Calculated properties

crystal	space group	system	theory	V/N [Å3/atom]
NbTi2Hf2N5	R-3m	-	HISS	10.4
GaInAsSb	P4/mmm	at 0.5 GPa	CHGNet 0.3.0 (machine-learned potential)	24.3
TiMn2ZnO6	R3	-	hybrid DFT (HSE06)	10.3
PbSrBaF6	Imm2	-	hybrid DFT (HSE06)	17.9